1. Ni5Co (Amm2, #38), Fe incorporated on the Ni sublattice (site 5 of 5), 1 in 30: r2SCAN average DOS within approximately ±0.4 eV of the Fermi level 1.157 states/eV per atom, DOS spin polarization near EF -74.66 %, total spin moment per cell 34.67 Bohr magnetons, largest single-site spin moment (m_max) 3.122 Bohr magnetons
2. Cr3Nb2Si (R-3m, #166), neutral Cr antisite on the Si site, 24-atom cell: LAK average DOS within approximately ±0.4 eV of the Fermi level 0.662 states/eV per atom
3. Ga4Co2Zr3 (P-6, #174), neutral Co antisite on the Ga site (12-fold site), 27-atom cell: r2SCAN (remark: doubtful: the cells may be in different spin or electronic states, so their differences needn't come from the stated change) average DOS within approximately ±0.4 eV of the Fermi level 0.474 states/eV per atom
4. La2Mg6Si3 (P31m, #157), neutral Si antisite on the Mg site (7-fold site), 66-atom cell: r2SCAN average DOS within approximately ±0.4 eV of the Fermi level 0.228 states/eV per atom
5. Sr3Fe2CoO9 (P-3m1), La substituting for Sr (site 1 of 2), 1 in 9: PBEsol average DOS within approximately ±0.4 eV of the Fermi level 0.324 states/eV per atom, DOS spin polarization near EF -51.73 %, total spin moment per cell 26.9 Bohr magnetons, largest single-site spin moment (m_max) 2.547 Bohr magnetons
6. rock salt ZrN, Ce incorporated on the Zr sublattice, 1 in 16: HSE06 average DOS within approximately ±0.4 eV of the Fermi level 0.296 states/eV per atom
7. AgMo3 (Cmmm, #65), neutral Ag vacancy, 36-atom cell: HSE06 average DOS within approximately ±0.4 eV of the Fermi level 0.538 states/eV per atom
8. GaAg2Ca3 (P4/mmm, #123), La incorporated on the Ca sublattice (next to 8 Ag), 16.7% La: AM05 average DOS within approximately ±0.4 eV of the Fermi level 0.664 states/eV per atom
9. Sn2Ca7GeN2 (Cmmm, #65), neutral Ca vacancy (site 3 of 4), 24-atom cell: optB86b-vdW average DOS within approximately ±0.4 eV of the Fermi level 0.428 states/eV per atom
10. RhNb3 (Fm-3m, #225), neutral Rh vacancy, 32-atom cell: r2SCAN average DOS within approximately ±0.4 eV of the Fermi level 0.657 states/eV per atom
11. Mo2TaCN2 (P-6m2, #187), neutral Mo vacancy, 24-atom cell: r2SCAN average DOS within approximately ±0.4 eV of the Fermi level 0.275 states/eV per atom
12. Ni4Ti4GeSi3 (Pm, #6): LDA (VWN) (remark: doubtful: the average over energy may be far from the value at the Fermi level itself, and can even change the other way) average DOS within approximately ±0.4 eV of the Fermi level 0.541 states/eV per atom
13. SnWS3Se (Pmm2, #25), Ga incorporated on the Sn sublattice (next to 6 S), 12.5% Ga: rVV10 average DOS within approximately ±0.4 eV of the Fermi level 0.375 states/eV per atom
14. MoTiCN (P6_3mc, #186): PBEsol average DOS within approximately ±0.4 eV of the Fermi level 0.617 states/eV per atom, DOS spin polarization near EF 4.30 %, largest single-site spin moment (m_max) 0.363 Bohr magnetons
15. Ni4CaO8 (R-3m, #166), Sn incorporated on the Ni sublattice (site 1 of 2), 1 in 8: PBEsol average DOS within approximately ±0.4 eV of the Fermi level 0.504 states/eV per atom, DOS spin polarization near EF 37.96 %, total spin moment per cell 3.767 Bohr magnetons, largest single-site spin moment (m_max) 1.333 Bohr magnetons
16. NbHf2Te2 (I4/mmm, #139): rev-vdW-DF2 average DOS within approximately ±0.4 eV of the Fermi level 0.528 states/eV per atom